Compound	System	Functional	Remark	Mean optical permittivity
Si:Hf₀.₅Zr₀.₅O₂, tetragonal P42/nmc, 6.25% cation-site substitution with 1.56% O-site vacancies that are not charge-compensated	stress-free, one quasi-random Hf15Zr15Si2O63 cell	r2SCAN+rVV10	not checked against measurements; the tetragonal cell is distorted, and is tetragonal only on average; the cell is held, and may deform if free	4.99
tetragonal (P42/nmc) HfO2 with Sn on 6.25% of the cation sites	clamped to the polar phase's (111) plane at +2% biaxial strain, in its own lowest orientation, one quasi-random Hf30Sn2O64 cell	DFT (LDA)	not checked against measurements; the tetragonal cell is distorted, and is tetragonal only on average	5.11
Ge-substituted ZrO₂ with the tetragonal P42/nmc structure and an Ge cation fraction of 6.25%	clamped to the polar phase's (111) plane at 0% biaxial strain, in its own lowest orientation, one quasi-random Zr30Ge2O64 cell	DFT-PBEsol	not checked against measurements	5.51
N-doped tetragonal (P42/nmc) HfO₂ with N on 6.25% of anion sites and charge-compensating O vacancies on 3.12% of O sites	stress-free, Hf32O58N4 cell	r2SCAN+rVV10	not checked against measurements; the tetragonal cell is distorted, and is tetragonal only on average	4.92
polar orthorhombic (space group No. 29) HfO₂ co-substituted with Al (12.5% of cation sites) and Si (6.25% of cation sites) plus compensating O-site vacancies (3.12% of O sites)	stress-free, one quasi-random Hf26Al4Si2O62 cell	DFT-PBEsol	not checked against measurements	4.77
polar orthorhombic (Pca21) ZrO2 with Ce on 12.5% of the cation sites, with the dopants clustered on neighbouring sites	stress-free, Zr28Ce4O64 cell	DFT-PBEsol	not checked against measurements	5.82
monoclinic Hf₀.₅Zr₀.₅O₂ of space group P21/c doped with La (3.12% of cation sites) and Y (3.12% of cation sites), compensated by vacancies on 1.56% of O sites	stress-free, one quasi-random Hf15Zr15LaYO63 cell	DFT-PBEsol	not checked against measurements	5.08
ZrO₂:Tb (6.25 cat%) in the monoclinic P21/c phase with compensating V_O on 1.56% of sites	stress-free, one quasi-random Zr30Tb2O63 cell	DFT-r2SCAN	not checked against measurements	4.76
HfO₂:La (12.5 cat%) in the monoclinic P21/c phase with compensating V_O on 3.12% of sites	stress-free, one quasi-random Hf28La4O62 cell	r2SCAN+rVV10	not checked against measurements	4.52
polar orthorhombic (Pca21) Hf0.25Zr0.75O2 with Ge on 6.25% of the cation sites	stress-free, one quasi-random Zr23Hf7Ge2O64 cell	DFT (LDA)	not checked against measurements	5.37
polar orthorhombic (space group No. 29) Hf₀.₅Zr₀.₅O₂ co-substituted with Al (6.25% of cation sites) and Ge (3.12% of cation sites) plus compensating O-site vacancies (1.56% of O sites)	stress-free, one quasi-random Zr15Hf14Al2GeO63 cell	DFT (LDA)	not checked against measurements	5.20
polar orthorhombic (space group No. 29) Hf₀.₅Zr₀.₅O₂ co-substituted with Al (3.12% of cation sites) and Y (3.12% of cation sites) plus compensating O-site vacancies (1.56% of O sites)	stress-free, one quasi-random Hf15Zr15AlYO63 cell	DFT-r2SCAN	not checked against measurements	4.76
Mg-doped tetragonal (P42/nmc) Hf₀.₅Zr₀.₅O₂ with Mg on 6.25% of cation sites and compensating vacancies on 3.12% of O sites	clamped to the polar phase's (111) plane at +2% biaxial strain, in its own lowest orientation, one quasi-random Hf15Zr15Mg2O62 cell	DFT-r2SCAN	not checked against measurements; the tetragonal cell is distorted, and is tetragonal only on average	4.73
tetragonal polymorph of HfO₂ (P42/nmc)	clamped to the polar phase's (101) plane at +2% biaxial strain, in its own lowest orientation	r2SCAN+rVV10	not checked against measurements; the tetragonal cell is distorted, and is tetragonal only on average	4.72
Sr-doped tetragonal (P42/nmc) ZrO₂ with Sr on 6.25% of cation sites and compensating vacancies on 3.12% of O sites	clamped to the polar phase's (001) plane at -2% biaxial strain, in its own lowest orientation, one quasi-random Zr30Sr2O62 cell	DFT-PBEsol	not checked against measurements	5.45
tetragonal ZrO₂ (P42/nmc) whose cation sites are 6.25% Y and 3.12% Ti and whose O sites are 1.56% vacant for charge compensation	stress-free, one quasi-random Zr29Y2TiO63 cell	DFT-HSE06	not checked against measurements	4.69
monoclinic (P21/c) ZrO2 with Dy on 12.5% of the cation sites and compensating vacancies on 3.12% of the O sites	stress-free, one quasi-random Zr28Dy4O62 cell	DFT-PBEsol	not checked against measurements	5.13
ZrO₂:Mg (9.38 cat%) in the monoclinic P21/c phase with compensating V_O on 4.69% of sites	stress-free, one quasi-random Zr29Mg3O61 cell	DFT (LDA)	not checked against measurements	5.02
tetragonal (P42/nmc) ZrO2 with Gd on 3.12% of the cation sites and Nb on 3.12% of the cation sites	stress-free, one quasi-random Zr30GdNbO64 cell	DFT (LDA)	not checked against measurements	5.61
tetragonal Hf₀.₅Zr₀.₅O₂ (P42/nmc) whose cation sites are 6.25% Al and 6.25% Ga and whose O sites are 3.12% vacant for charge compensation	stress-free, one quasi-random Hf14Zr14Al2Ga2O62 cell	DFT (LDA)	not checked against measurements; the tetragonal cell is distorted, and is tetragonal only on average	5.08
P42/nmc tetragonal HfO₂ containing 6.25% scandium and 6.25% niobium on the metal sites	stress-free, one quasi-random Hf28Sc2Nb2O64 cell	DFT (LDA)	not checked against measurements; the tetragonal cell is distorted, and is tetragonal only on average; the cell is held, and may deform if free	5.29
Ca,W-codoped polar orthorhombic ZrO₂ (Pca2₁) with 6.25% Ca and 6.25% W on the cation sites	stress-free, one quasi-random Zr28Ca2W2O64 cell	DFT-r2SCAN	not checked against measurements	5.07
Zr-substituted HfO₂ with the tetragonal P42/nmc structure and an Zr cation fraction of 25%	stress-free, one quasi-random Hf24Zr8O64 cell	DFT-HSE06	not checked against measurements	4.54
HfO₂:C (Pca2₁, C on 6.25% of cation sites)	stress-free, one quasi-random Hf30C2O64 cell	r2SCAN+rVV10	not checked against measurements	4.59
Hf₀.₅Zr₀.₅O₂:Yb (18.8 cat%) in the monoclinic P21/c phase with compensating V_O on 4.69% of sites	stress-free, one quasi-random Hf13Zr13Yb6O61 cell	DFT-HSE06	not checked against measurements; the monoclinic phase is strongly distorted	4.19
Hf₀.₅Zr₀.₅O₂:C (Pca2₁, C on 12.5% of cation sites)	stress-free, one quasi-random Hf14Zr14C4O64 cell	DFT-r2SCAN	not checked against measurements	4.54
polar orthorhombic (Pca21) ZrO2 with Lu on 12.5% of the cation sites and Nb on 12.5% of the cation sites	stress-free, one quasi-random Zr24Lu4Nb4O64 cell	r2SCAN+rVV10	not checked against measurements	5.15
HfO₂:Sm (6.25 cat%) in the monoclinic P21/c phase with compensating V_O on 1.56% of sites	stress-free, one quasi-random Hf30Sm2O63 cell	DFT-r2SCAN	not checked against measurements	4.49
P21/c ZrO₂ with 12.5% of the cations replaced by Ga and 12.5% by Nb	stress-free, one quasi-random Zr24Ga4Nb4O64 cell	DFT (LDA)	not checked against measurements	5.46
Gd,Ta-codoped polar orthorhombic Hf₀.₅Zr₀.₅O₂ (Pca2₁) with 3.12% Gd and 3.12% Ta on the cation sites	stress-free, one quasi-random Hf15Zr15GdTaO64 cell	DFT-r2SCAN	not checked against measurements	4.88
tetragonal (P42/nmc) ZrO2 with Si on 12.5% of the cation sites, with the dopants filling adjacent cation planes in turn, normal to the polar phase's c axis	stress-free, Zr28Si4O64 cell	r2SCAN+rVV10	not checked against measurements; the tetragonal cell is distorted, and is tetragonal only on average	4.87
HfO₂:Er (6.25 cat%) in the monoclinic P21/c phase with compensating V_O on 1.56% of sites	stress-free, one quasi-random Hf30Er2O63 cell	DFT (LDA)	not checked against measurements	4.90